Simulation summary

Within r2SCAN+rVV10, Hf(NMe2)4 adsorbed on aminated monoclinic HfO2(001), with 3.8 bridging NH2 and 3.8 bridging OH per nm² (coverage 0.95 per nm², intact) (remark: the surface is metastable, as it has a lower form; at best metastable, as a reacted form is lower in r2SCAN+rVV10) is found to have an E_def(surface) of 1.04 eV, an adsorbate deformation energy of 2.80 eV, an interaction energy of the deformed adsorbate and surface of -5.34 eV and a nonlocal correlation contribution to the adsorption energy (dispersion) of -1.15 eV. Within RPBE//r2SCAN+rVV10, the reaction GaH(g) + NH2* → NH(GaH2)* (insertion in a surface bond) at a surface Al atom on AlN(0001) with H background coverage around the reaction site (fractional H surface coverage 0.75, Al-H at a neighbouring site, slab supercell with 1.00 nm² surface area per side) (remark: not checked against measurements; a lower path may exist; the surface rearranged as it relaxed) is found to have a ΔE‡ (from the adsorbed state) of 2.83 eV, a transition state energy with respect to the isolated reactants of 0.84 eV and an Ea,rev of 2.19 eV. wurtzite AlN with 12.5% Zn and 4.17% W on the cation sublattice (zero stress, one Al40Zn6W2N48 special quasirandom structure (SQS)) was studied in DFT-PBEsol (remark: not checked against measurements), where its unit-cell edge length a equals 3.149 Å and its unit-cell dimension along the c axis equals 5.020 Å. Within RPBE on PBEsol geometries, H interstitial at the (1/2)⟨110⟩ dislocation of 60° character in iridium (Fm-3m) (b = 1/2⟨110⟩, ξ ∥ ⟨110⟩, (111) glide plane, defect repeated periodically every 8.1 Å along the line) (remark: the same calculation in r2SCAN missed its lab check in other metals) is found to have a defect–dislocation binding energy, positive for attraction of 0.53 eV. Cu at the coincidence heterointerface of Rh(111) on Si-terminated 3C-SiC(111) (Γ = 1/0.75 atoms/nm², 4:3 interface supercell, twisted by 30°, SiC lattice strained 0.7% and 0.7%) was studied in DFT-PBEsol (remark: the same calculation in r2SCAN missed its lab check; an idealized interface, with no sites tried inside the SiC; the conductor would break within itself first), where its solute-induced change in the work of separation per solute atom in the Rice-Wang model, solute on the Rh side after fracture (negative = embrittling) equals -0.22 eV. Within ωB97M-V//r2SCAN+rVV10, the reaction Cu* + Cl* + CNCH3(g) → Cu vacancy + CuCl(CNCH3)(g) at a top Cu atom (originally bonded to 3 Cl) on CuCl(110) facet (A = 1.60 nm² per surface cell) (remark: not checked against measurements; the whole slab distorted, so it may not be the real surface) is found to have an overall energy of reaction per atom etched of 0.94 eV. gaseous Ga(OAc)3 (name: tris(acetato)gallium) was studied in ωB97X-D3(BJ), where its ZPE correction equals 4.260 eV. The reaction In* + 3 HCl(g) + 2 pyridine(g) → In vacancy holding 3 H + InCl3(py)2(g) (py = pyridine) at a top In atom (originally bonded to 5 O) on (111)-oriented bixbyite In2O3 with a clean surface (A = 1.78 nm² per surface cell) was studied in ωB97M-V//r2SCAN+rVV10 (remark: not checked against measurements), where its overall energy of reaction per atom etched equals -3.67 eV.